{"compound": "polar orthorhombic (Pca21) ZrO2 with La on 6.25% of the cation sites and compensating vacancies on 1.56% of the O sites", "system": "(111) film at 0% biaxial strain, one quasi-random Zr30La2O63 cell", "method": "r2SCAN+rVV10", "mean displacement of the anions along the polar axis from the cubic fluorite positions [Å]": 0.274, "average in-plane stress (positive = tensile, negative = compressive) [GPa]": 0.1}
{"compound": "polar Pca2₁ HfO2 containing Nd on 6.25% of cation sites together with compensating O-site vacancies on 1.56% of O sites", "system": "(111) film at -2% biaxial strain, one quasi-random Hf30Nd2O63 cell", "method": "r2SCAN+rVV10", "mean displacement of the anions along the polar axis from the cubic fluorite positions [Å]": 0.276}